Compound & Symmetry & Case & Theory & Remark & Result \\
\hline
IrPdGe2 & Pmn21 & - & HSE06 & - & volume 15.6 Å3/atom \\
CdSe2Te2Zn3 & P3m1, #156 & - & r2SCAN & - & cell parameter a 4.225 angstrom; unit cell dimension c 14.05 angstrom \\
Bi2Ti & Fddd, #70 & (100) face, 5.7 Å thick film & r2SCAN & - & surface energy per unit area 0.54 J m⁻² \\
Sc4FeTe & C2/c & (001) surface, 7.6 Å film & HSE06 & doubtful: it includes the strain energy of another functional's geometry & surface energy per unit area 1.27 J m⁻² \\
LaPtAuAl2 & P4/nmm & - & PET-OMAD-S (machine-learned potential) & - & single-crystal elastic constant C44 34.22 GPa; Poisson's ratio from the Hill-averaged bulk and shear moduli 0.416; aggregate compressional wave velocity V_P 3.609 km/s; polycrystalline transverse sound velocity 1.371 km/s; Debye characteristic temperature from elastic data 171.4 K \\
Cr2PdTe6 & P-31m, #162 & sheet, 2-layer-thick film & rVV10 & - & density of states within about 0.2 eV of the Fermi energy 0.470 states/eV per atom; spin polarisation of the electronic states near the Fermi level 27.54 %; largest atomic spin magnetic moment 2.813 μ_B \\
Ag2BaInMg & I-4m2, #119 & (100) face, 4.5 Å thick film & HISS & doubtful & density of states within about 0.2 eV of the Fermi energy 0.343 states/eV per atom \\
TiNb8 & I4/mmm & Mo substituting for Nb (next to 6 Nb and 2 Ti), 1 in 24 & r2SCAN & - & density of states within about 0.4 eV of the Fermi energy 1.372 states/eV per atom \\
GaGe2Sb & I-42d, #122 & - & r²SCAN+SOC & doubtful: it includes the strain energy of another functional's geometry & E_f -0.01 eV atom⁻¹ \\
Cd4GdLa3Pd8 & R-3m, #166 & - & MACE-MPA-0 (machine-learned potential) & doubtful: the cell and its end members may not have kept one structure & formation energy referenced to the R-3m phases of CdLaPd2 and CdGdPd2 10.84 meV atom⁻¹ \\
Cu7Pd3 & C2/m, #12 & (100) face, 19.3 Å thick film & r2SCAN & - & density of states within about 0.2 eV of the Fermi energy 0.288 states/eV per atom \\
N8Y5Zr3 & R-3m, #166 & neutral Y vacancy (site 2 of 3), 32-atom simulation cell & mBEEF & - & density of states within about 0.4 eV of the Fermi energy 0.134 states/eV per atom \\
InTaO4 & Cmmm & (100) surface, 6.8 Å film & r²SCAN+D3(BJ)-ATM & - & surface energy per unit area 1.96 J m⁻² \\
CaGe2PdPt & I-4m2, #119 & (100) face, 8.6 Å thick film & HSE06 & doubtful: it includes the strain energy of another functional's geometry & surface energy per unit area 0.95 J m⁻² \\
CaO3Zr & R-3, #148 & (0001) face, 10.1 Å thick film & HSE06 & - & conduction band minimum below the vacuum level 0.59 eV \\
CuNi4Zr & F-43m, #216 & neutral Cu vacancy, 24-atom simulation cell & r2SCAN & - & mean outward relaxation of the nearest neighbours around the defect 0.004 angstrom; largest host-atom relaxation distance 0.061 angstrom \\